Calculated properties

According to CHGNet 0.3.0 (machine-learned potential), Tl5Bi3 (I4/mcm) (+1.5% uniaxial strain along [100]) has a V/N of 34 Å³/atom. At the MEAM (force field) level, FeCoNi (Imm2) (+3% [010] uniaxial strain) shows an energy relative to the unstrained structure of 3.825 meV atom⁻¹ and a uniaxial stress (+ tensile, − compressive) of 3.727 GPa.